Compound  Symmetry  Case  Theory  Result
ScBiSb2S6  Cm  -  PET-MAD-S 1.6+D3(BJ) (machine-learned potential)  volume 23.3 Å^3/atom
CsCl-type CaPd  Pm-3m  (110) surface, 12.3 Å film  r²SCAN-L  E_vac − EF 3.07 eV
ZrV6Sn4  C2/m, No. 12  -  DFT-r2SCAN  a 9.501 Å; unit cell dimension b 5.486 Å; lattice parameter c 7.908 Å
IrSn2  Fm-3m, No. 225  (3 1 1) slab, 5.7 Å film  DFT-r2SCAN  average nearest-neighbour interatomic distance 2.660 Å; geometric slab thickness excluding atomic radii 4.578 Å; min. internuclear distance 2.598 Å